First-principles data

DFT (PBEsol) predicts that RbLiCuAs (space group P21/m) (+3% biaxial strain in the (001) plane) has an electron effective mass m* of 0.29 m_0.
DFT (r2SCAN) predicts that PbSn4Te5 (space group C2/m, #12) (remark: doubtful: the gap is so narrow that the bands may be inverted) has an electron effective mass m* of 0.12 m_0.
DFT (PBEsol) predicts that Al4ZrTi2O12 (space group R-3, #148) (uniaxial [11-20] strain of +3%) has an electron effective mass m* of 2.42 m_0.
r2SCAN+D3(BJ) gives Al2Te2S3 (space group C2/m, #12) (remark: doubtful) an electron effective mass m* of 0.61 m_0.
EV93 gives C18H16Cl2N4Pd (space group P-1) (at 1.5 GPa) (remark: doubtful) an electron effective mass m* of 9.31 m_0.
DFT (PBEsol) gives MgCdZn2O4 (space group R3m) an electron effective mass m* of 0.12 m_0.
AM05 gives MgZnSeTe (space group R3m) an electron effective mass m* of 0.11 m_0.
revTPSS predicts that Cs2PtBi2 (space group Cmcm, #63) has an electron effective mass m* of 0.21 m_0.
r2SCAN+D3(BJ) predicts that C17H15NO4 (space group P1, #1) (-1% (001) biaxial strain) has an electron effective mass m* of 4.52 m_0.
TASK predicts that C5H5NO3S (space group P2_1/c, #14) (under an applied pressure of 2 GPa) has an electron effective mass m* of 2.01 m_0.
DFT (r2SCAN) gives SrCaSn2O6 (space group P4/mmm, #123) an electron effective mass m* of 0.23 m_0.
r2SCAN+rVV10 predicts that C10H8N2 (space group P2_1/c, #14) (under an applied pressure of 1.5 GPa) has an electron effective mass m* of 3.36 m_0.
MS0 gives Sn2SeTe (space group Cm, #8) an electron effective mass m* of 0.17 m_0.
hybrid DFT (HSE06) gives H4SnNBr3 (space group R3, #146) an electron effective mass m* of 0.60 m_0.
DFT (PBEsol) gives strontium metaniobate (space group P-31m, #162) an electron effective mass m* of 1.48 m_0.
rev-vdW-DF2 predicts that MgCdSn4O6 (space group Pm, #6) has an electron effective mass m* of 0.76 m_0.